First-principles data

MnFePt6Ni (No. 42) by PBEsol+DMFT → maximum long-time d-shell magnetic moment in the paramagnetic phase 3.699 Bohr magnetons, instantaneous d-shell moment (maximum over sites) 3.847 Bohr magnetons
NbW3S5Te3 (No. 156), P-on-S substitution (site 3 of 5), 1 in 15 by PET-OMat-S (machine-learned potential) (remark: doubtful: it includes the strain energy of another functional's geometry) → energy of substitution 1.13 eV
TiNb4Ge3 (101) surface (No. 140), 9.0 Å film by DFT (PBEsol) → γ_surf 2.09 J m-2
La3Zn2Ga (Cmmm), (100) surface, 5.2 Å film by r²SCAN+D3(BJ) → density of states within about 0.2 eV of the Fermi energy 0.923 states/eV per atom
CaMgAl4 (F-43m), neutral Al-on-Mg antisite, 48-atom cell, from the pure elements by optB88-vdW (remark: doubtful: it includes the strain energy of another functional's geometry) → ΔE_f 0.60 eV
Na2PdO3 (No. 12), neutral Li interstitial defect, 36-atom cell by DFT-LDA (remark: doubtful) → computed largest gap near E_F 0.686 eV
Mg4CdZnSe6 (No. 10), neutral Mg vacancy (site 1 of 2), 24-atom cell, from the pure elements by DFT (PBEsol) → ΔE_f 3.78 eV
Ta2NbMo13 (P4/mmm) by HISS → computed electronic band gap 0.00 eV
TaWN (No. 129), Zr-on-Ta substitution, 1 in 8 by r2SCAN meta-GGA → density of states within about 0.4 eV of the Fermi energy 0.251 states/eV per atom
Te (0001) surface (No. 152), 4.0 Å film by DFT-LDA (remark: doubtful) → E_vac − E_F 4.25 eV; vs expt.: Te (P3121): work function = 4.8 eV (approximate value)
Mn4Co8Al2SnSi (C2/m) by MACE-MPA-0 (machine-learned potential) → volume per atom 12.0 Å^3/atom
Ca2HfO4 (100) surface (No. 55), 5.7 Å film by r²SCAN+SOC → electron affinity χ 2.94 eV
Ti2RuAu (No. 123) by DFT (PBEsol) → C13 163.1 GPa, C33 213.0 GPa, C44 66.57 GPa, Voigt-Reuss-Hill Poisson ratio ν_VRH 0.360, speed of sound (longitudinal, polycrystalline) 4.995 km/s, shear sound speed (polycrystalline) 2.333 km/s
Sr2Ag3AlSn4 (No. 115), neutral Ag-on-Sn antisite defect (site 1 of 3), 30-atom cell by DFT (PBEsol) → density of states within about 0.4 eV of the Fermi energy 0.306 states/eV per atom
ordered In0.2Al0.8P0.2Sb0.8 (100) surface (No. 82), 14.4 Å film by HSE06 hybrid DFT → computed electronic band gap 0.97 eV
AsSeCl (No. 186) by r²SCAN+D3(BJ) → a 3.702 Å, lattice parameter c 12.12 Å, mass per unit volume 4.371 g/cm^3, mean nearest-neighbor separation 2.627 Å, mean interlayer distance 6.062 Å